| Formula | Symmetry | Functional | Formation energy from the elements [eV/atom] |
|---|---|---|---|
| Nb₄Ru₅Cu | C2/m | HSE06 | -0.3 |